{"compound": "LaInSb2", "space_group": "Cmcm", "method": "DFT (PBEsol)", "resistivity at 300 K of a square wire 8 nm wide [μΩ cm]": 28.8}
{"compound": "low-temperature LaIr2Si2", "method": "DFT (PBEsol)", "resistivity at 300 K of a square wire 8 nm wide [μΩ cm]": 20.7}
{"compound": "palladium silver phosphide (Pd5AgP)", "space_group": "P4/mmm", "method": "DFT (PBEsol)", "resistivity at 300 K of a square wire 8 nm wide [μΩ cm]": 22.1}
{"compound": "potassium copper silicide (KCu2Si)", "space_group": "R-3m", "method": "DFT (PBEsol)", "resistivity at 300 K of a square wire 8 nm wide [μΩ cm]": 17.6}
{"compound": "CaZn2Al2 intermetallic", "space_group": "I4/mmm", "method": "DFT (PBEsol)", "resistivity at 300 K of a square wire 8 nm wide [μΩ cm]": 20.0}
{"compound": "TiRuB", "space_group": "P-62m", "method": "DFT (PBEsol)", "resistivity at 300 K of a square wire 8 nm wide [μΩ cm]": 54.0}
{"compound": "SrTaN2", "space_group": "P63/mmc", "method": "DFT (PBEsol)", "resistivity at 300 K of a square wire 8 nm wide [μΩ cm]": 47.2}
{"compound": "HfTaCAs", "space_group": "P-3m1", "method": "DFT (PBEsol)", "resistivity at 300 K of a square wire 8 nm wide [μΩ cm]": 54.2}
{"compound": "ZrCdIn2 intermetallic", "space_group": "P4/mmm", "method": "DFT (PBEsol)", "resistivity at 300 K of a square wire 8 nm wide [μΩ cm]": 29.7}
{"compound": "Ti4AlC2P", "space_group": "P-6m2", "method": "DFT (PBEsol)", "resistivity at 300 K of a square wire 8 nm wide [μΩ cm]": 27.5}
{"compound": "strontium nickel silicide (SrNiSi3)", "space_group": "I4mm", "method": "DFT (PBEsol)", "resistivity at 300 K of a square wire 8 nm wide [μΩ cm]": 26.9}
{"compound": "NaTi3N4", "space_group": "R-3m", "method": "DFT (PBEsol)", "resistivity at 300 K of a square wire 8 nm wide [μΩ cm]": 156.6}
{"compound": "La2LuSn intermetallic", "space_group": "P4/mmm", "method": "DFT (PBEsol)", "resistivity at 300 K of a square wire 8 nm wide [μΩ cm]": 74.6}
{"compound": "CuAu-type NaBi", "method": "DFT (PBEsol)", "resistivity at 300 K of a square wire 8 nm wide [μΩ cm]": 25.9}
{"compound": "LuAu2In intermetallic", "space_group": "Fm-3m", "method": "DFT (PBEsol)", "resistivity at 300 K of a square wire 8 nm wide [μΩ cm]": 27.3}
{"compound": "scandium oxide (ScO)", "space_group": "Fm-3m", "method": "DFT (PBEsol)", "resistivity at 300 K of a square wire 8 nm wide [μΩ cm]": 31.0}